First-principles data

| Crystal | Symmetry | System | Functional | Remark | Result |
|---|---|---|---|---|---|
| ZnSiAsP | P-4 | 2 + 2 superlattice | HLE17 | doubtful | effective mass of electrons 0.17 m_e |
| AlCu2GaS4 | I-4 | 1 + 1 superlattice | PBEsol+D3(BJ) | - | theoretical band-gap energy 1.30 eV |
| Mo2SiP | Pmc21 | 1 + 1 superlattice | GGA-PBEsol | - | ΔE_f -0.50 eV/atom |
| InKO2 | P6_3/mmc | - | mBJ | doubtful | orientationally averaged effective hole mass (harmonic average) 2.250 m_e |